Calculated properties

| Compound | System | Theory | Remark | q$_B$(reacting Sb, TS) [e] | q$_B$(reacting C, TS) [e] | q$_B$(reacting H, TS) [e] |
|---|---|---|---|---|---|---|
| GaSb (110) surface, otherwise clean | reaction CH3* → CH2* + H* (decomposition of an adsorbed fragment; the group's H moves to a surface Ga atom that is two bonds from its site, and its C atom bonds to a surface Sb atom that is bonded to its site) at two bonded surface atoms (Ga-CH3 and Sb-H), surface cell area 1.58 nm² | r²SCAN+rVV10 | a structure isn't fully relaxed | 0.10 | -0.43 | -0.30 |